DFT results

r2SCAN ΔSCF run on amorphous In-Ga-O with In:Ga = 3:1, O atom (neighbours Ga at 1.82 Å (which has 4 O), In at 2.10 Å (6 O), In at 2.21 Å (6 O); 2.4 Å from the defect) at interstitial H (charge -1; as H on metal; nearest metals In at 1.8 Å, In at 2.0 Å, Ga at 2.4 Å, In at 2.9 Å and In at 3.5 Å) (remark: not checked against measurements; a learned potential made the glass; usually not the lowest form at this charge; includes a lasting rearrangement of the glass; without the cell's charged background, about 0.2 eV higher per unit of positive charge) finished: core-level O 1s binding-energy shift (relative to its element's mean in the defect-free film) = -0.02 eV
r2SCAN run on tin substituting for indium together with added hydrogen near the amorphous Al2O3/amorphous In3GaZn2O8 interface, 6.6 Å into the a-In3GaZn2O8 from interface 1 (remark: one site in one model; this method missed its lab check) finished: O-H bond length (charge state +2) = 1.014 Å, harmonic O-H stretch wavenumber (charge state +2) = 2754 cm-1, harmonic O-D stretch wavenumber (charge state +2) = 2005 cm-1, anharmonic O-D stretch wavenumber (charge state +2) = 1713 cm-1
r2SCAN run on amorphous InGaZnO4 of low density (5.24 g/cm³), O atom (bonded to 1 Ga and 3 Zn; 3.07 Å from the defect) at an O vacancy holding two H (charge +2; as one H on metal and a hydroxyl; the missing O was bonded to 2 In and 2 Zn; nearest metals Zn at 1.9 Å, Zn at 2.0 Å, In at 2.3 Å, In at 2.7 Å and Ga at 3.5 Å) (remark: such values missed their lab check; a learned potential made the glass; the sign means little, as η is near 1) finished: quadrupole coupling C_Q of ¹⁷O = 2.97 MHz, field-gradient asymmetry η = 0.99
r2SCAN run on wurtzite GaN co-doped with Zn (8.33% of cation sites) and Hf (8.33% of cation sites), (0001) film, equibiaxial strain -2%, one SQS realization, cell contents Ga40Zn4Hf4N48 (remark: not checked against measurements) finished: longitudinal sound speed along c at open circuit = 7.51 km/s